First-principles data

Within ωB97X-D3(BJ), the transition state for the insertion reaction SiHCl3 + SiHCl → SiHCl2SiHCl2 in the gas phase (reaction path with 2S+1 = 1) is found to have a Si-Cl distance (breaking bond) of 2.16 Å, a Si-Cl Mayer bond order (breaking bond) of 0.85, a Si-Si distance (forming bond) of 2.59 Å, a Si-Si Mayer bond order (forming bond) of 0.56, a Si-Cl distance (forming bond) of 2.41 Å and a Si-Cl Mayer bond order (forming bond) of 0.54.
Within ωB97X-D3(BJ), the transition state for the gas-phase protolysis reaction SiHCl3 + PH3 → PH2SiHCl2 + HCl (reaction path with 2S+1 = 1) is found to have a Si-Cl distance (breaking bond) of 2.94 Å, a Si-Cl Mayer bond order (breaking bond) of 0.25, a H-P distance (breaking bond) of 1.51 Å, a H-P Mayer bond order (breaking bond) of 0.69, a Si-P distance (forming bond) of 2.25 Å and a Si-P Mayer bond order (forming bond) of 0.91.
Within ωB97X-V, the product complex of the gas-phase ligand exchange NiH(tmeda)Cl + SiH4 → NiH2(tmeda) + SiH3Cl (triplet; tmeda: tetramethylethylenediamine) is found to have a Si-Cl distance (bond that the reaction forms) of 2.17 Å and a Si-Cl Mayer bond order (bond that the reaction forms) of 0.96.
Within ωB97X-D3(BJ), the gas-phase abstraction VCl4 + SiCl3 → VCl3 + SiCl4 is found to have a Si-Cl distance (new bond in the second product) of 2.02 Å, a Si-Cl Mayer bond order (new bond in the second product) of 1.25 and a Hirshfeld charge on the Si in the second product of 0.34 e.
the CrO2Cl2 + SiH2I2 → CrO2ClI + SiH2ClI TS (ligand exchange, gas phase) (reaction path with 2S+1 = 1) was studied in ωB97X-D3(BJ), where its Si-Cl distance (forming bond) equals 2.27 Å and its Si-Cl Mayer bond order (forming bond) equals 0.72.
Within ωB97X-D3(BJ), the reactant complex of the gas-phase ligand exchange Co(tmeda)Cl2 + SiH3N(CH3)2 → Co(N(CH3)2)(tmeda)Cl + SiH3Cl (quartet; tmeda: tetramethylethylenediamine) is found to have a Si-Cl distance (bond that the reaction forms) of 3.03 Å and a Si-Cl Mayer bond order (bond that the reaction forms) of 0.14.
the encounter complex for gas-phase conversion of RuHCl(CO)3 and SiH4 into RuH2(CO)3 and SiH3Cl by ligand exchange (S = 0) was studied in ωB97X-D3(BJ), where its Si-Cl distance (bond that the reaction forms) equals 3.05 Å and its Si-Cl Mayer bond order (bond that the reaction forms) equals 0.09.
Within ωB97X-D3(BJ), the TS of the gas-phase ligand exchange RhCl3 + SiH3N(CH3)2 → Rh(N(CH3)2)Cl2 + SiH3Cl (reaction path with 2S+1 = 1) is found to have a Si-Cl distance (forming bond) of 2.32 Å and a Si-Cl Mayer bond order (forming bond) of 0.65.